AlGaAs (Al content 31.25%)/ZnS₀.₃₁₂₅Se₀.₅Te₀.₁₈₇₅ grown on GaAs(110)
functional: HSE06 + SOC
remark: this method failed a lab check: barrier for electrons
conduction band lineup (ZnS₀.₃₁₂₅Se₀.₅Te₀.₁₈₇₅ measured from Al₀.₃₁₂₅Ga₀.₆₈₇₅As): -0.233 eV

MgS (100) [Fm3̄m]/BeSe (100) [F4̄3m] heterojunction
functional: r2SCAN+rVV10 with HSE06 band edges
valence band lineup (MgS measured from BeSe): -0.966 eV
conduction band lineup (MgS measured from BeSe): -0.467 eV

Ti (0001) [P6₃/mmc] on top of YN (100) [Fm3̄m]
functional: r2SCAN+rVV10
remark: this method failed a lab check: work of separation
separation work: 2.60 J/m2

BeO (112̄0) [P6₃mc] on top of CdTe (110) [F4̄3m]
functional: r2SCAN+rVV10
separation work: 0.228 J/m2
minimum atom–atom distance between film and substrate: 3.25 Å
interfacial dipole shift: -0.128 eV

Bi₂S₃ (100) [Pnma] on top of Sb₂Se₃ (100) [Pnma]
functional: r2SCAN+rVV10
separation work: 0.481 J/m2
minimum atom–atom distance between film and substrate: 3.41 Å
interfacial dipole shift: 0.151 eV

Fm-3m Ac(110) on R-3m B(11-20)
functional: r2SCAN+rVV10
remark: this method failed a lab check: work of separation
separation work: 3.04 J/m2

BaS (100) [Fm3̄m] on top of In₂O₃ (100) [Ia3̄]
functional: r2SCAN+rVV10
minimum atom–atom distance between film and substrate: 2.45 Å

Im-3m Fe(111) on Fm-3m Cs2TeCl6(111)
functional: r2SCAN+rVV10
minimum atom–atom distance between film and substrate: 2.28 Å
interfacial dipole shift: -0.360 eV

GaAs (110) [F4̄3m]/YScO₃ (100) [Pnma] heterojunction, coincidence cell 2
functional: r2SCAN+rVV10 with HSE06 band edges
valence band lineup (GaAs measured from YScO₃): 3.25 eV
conduction band lineup (GaAs measured from YScO₃): -1.75 eV

Re20Zn3Al7 (Cmmm)
functional: r²SCAN
remark: with spin-orbit coupling
decomposition energy ΔE_d (compound minus competing phases): 53 meV atom⁻¹

P42/mnm SnO2(110) on Fm-3m BaSe(100)
functional: r2SCAN+rVV10
separation work: 0.784 J/m2
minimum atom–atom distance between film and substrate: 2.95 Å
interfacial dipole shift: 1.40 eV

amorphous HfSiO₄/La interface
functional: r²SCAN
remark: a learned potential made the glass
workfunction of the detached gate metal: 2.68 eV

Pm-3m KMgF3(100) on Pm-3m PbTiO3(100)
functional: r2SCAN+rVV10
separation work: 1.63 J/m2
minimum atom–atom distance between film and substrate: 2.08 Å
interfacial dipole shift: -2.02 eV

amorphous Al₀.₅Ti₀.₅O₁.₀₇N₀.₄₆/GaN interface
functional: r²SCAN
remark: a learned potential made the glass
volumetric mass density of the gate dielectric: 3.31 g/cm3
gate dielectric optical permittivity ε_opt: 4.62

Pm-3m ScAl3(100) on P21/c HfO2(111)
functional: r2SCAN+rVV10
remark: this method failed a lab check: work of separation
separation work: 1.40 J/m2

SiB₃ (110) [Imma]/CaSnO₃ (010) [Pnma] heterojunction
functional: r2SCAN+rVV10 with HSE06 band edges
valence band lineup (SiB₃ measured from CaSnO₃): 2.05 eV
conduction band lineup (SiB₃ measured from CaSnO₃): 0.0300 eV

HfSe₂ (0001) [P3̄m1] on top of Al₂TiO₅ (011) [Cmcm]
functional: r2SCAN+rVV10
separation work: 0.317 J/m2
minimum atom–atom distance between film and substrate: 2.92 Å
interfacial dipole shift: -0.571 eV

Ca (111) coating on Mo₂C (111) (ζ-Fe2N structure)
functional: r2SCAN+rVV10
ideal work of separation (W_sep): 2.33 J/m2
work of adhesion (limited to the metal's work of cohesion): 1.12 J/m2
wetting angle θ: 0 deg
equilibrium interfacial distance d_0: 1.64 Å

Fm-3m SrO(100) on Fm-3m ZrO2(111)
functional: r2SCAN+rVV10 with HSE06 band edges
valence band lineup (SrO measured from ZrO₂): 1.29 eV
conduction band lineup (SrO measured from ZrO₂): 1.07 eV

Ba₃ThN₂Br (R3m)
functional: r2SCAN+rVV10
relative mass increase Δm/m_0 for the first Mg uptake step: 9.7 %

1L Sb₂Te₃ in contact with TiN (100)
functional: r2SCAN+rVV10 with HSE06 band edges
remark: this method failed a lab check: a barrier's change between two contacts, against spectra
electron barrier height: -0.445 eV
hole barrier height: 1.18 eV

In₀.₃₁₂₅Ga₀.₆₈₇₅As₀.₃₇₅Sb₀.₆₂₅/In₀.₅₆₂₅Al₀.₄₃₇₅As₀.₅Sb₀.₅ grown on InAs(001)
functional: HSE06 + SOC
conduction band lineup (In₀.₅₆₂₅Al₀.₄₃₇₅As₀.₅Sb₀.₅ measured from In₀.₃₁₂₅Ga₀.₆₈₇₅As₀.₃₇₅Sb₀.₆₂₅): 0.322 eV
valence band lineup (In₀.₃₁₂₅Ga₀.₆₈₇₅As₀.₃₇₅Sb₀.₆₂₅ measured from In₀.₅₆₂₅Al₀.₄₃₇₅As₀.₅Sb₀.₅): 0.288 eV
calculated band gap E_g of In₀.₃₁₂₅Ga₀.₆₈₇₅As₀.₃₇₅Sb₀.₆₂₅: 0.308 eV
calculated band gap E_g of In₀.₅₆₂₅Al₀.₄₃₇₅As₀.₅Sb₀.₅: 0.919 eV

BeGeN₂ (Pna2₁)
functional: r2SCAN+rVV10
density ρ: 4.95 g/cm3
decomposition energy ΔE_d (compound minus competing phases): -177 meV atom⁻¹
E_coh: 5.19 eV per atom

BiTaO₄ (100) [Pnna]/SrCaSi (101) [Pnma] heterojunction
functional: r2SCAN+rVV10 with HSE06 band edges
valence band lineup (BiTaO₄ measured from SrCaSi): -2.97 eV
conduction band lineup (BiTaO₄ measured from SrCaSi): 0.403 eV

Hf₉ZnSn₂ (P4/mmm)
functional: r²SCAN
modulus of rigidity: 61 GPa
modulus of elasticity: 155 GPa

AuSn₄ (110) [Ccce] on top of MgO (100) [Fm3̄m], coincidence cell 2
functional: r2SCAN+rVV10
minimum atom–atom distance between film and substrate: 2.49 Å
interfacial dipole shift: 1.26 eV

CaZn₂As₂ (101̄1) [P3̄m1]/HfO₂ (101̄) [P2₁/c] heterojunction
functional: r2SCAN+rVV10 with HSE06 band edges
valence band lineup (CaZn₂As₂ measured from HfO₂): 3.96 eV
conduction band lineup (CaZn₂As₂ measured from HfO₂): -0.487 eV

PbS (100) [Fm3̄m]/Ba₂ZnN₂ (001) [I4/mmm] heterojunction, coincidence cell 2
functional: r2SCAN+rVV10 with HSE06 band edges
valence band lineup (PbS measured from Ba₂ZnN₂): -0.814 eV
conduction band lineup (PbS measured from Ba₂ZnN₂): -1.55 eV

Mg₂Si (110) [Fm3̄m]/MgO (100) [Fm3̄m] heterojunction
functional: r2SCAN+rVV10 with HSE06 band edges
valence band lineup (Mg₂Si measured from MgO): 3.33 eV
conduction band lineup (Mg₂Si measured from MgO): -2.82 eV

BaSnF₆ (011̄2) [R3̄] on top of Lu₂O₃ (110) [Ia3̄]
functional: r2SCAN+rVV10
separation work: 1.66 J/m2
minimum atom–atom distance between film and substrate: 1.96 Å
interfacial dipole shift: 1.09 eV

MgO (100) [Fm3̄m]/TiCoSb (110) [F4̄3m] heterojunction, coincidence cell 2
functional: r2SCAN+rVV10 with HSE06 band edges
valence band lineup (MgO measured from TiCoSb): -3.29 eV
conduction band lineup (MgO measured from TiCoSb): 2.01 eV

TiSi₂ (010) [Cmcm] on top of SrO (100) [Fm3̄m], coincidence cell 2
functional: r2SCAN+rVV10
minimum atom–atom distance between film and substrate: 1.79 Å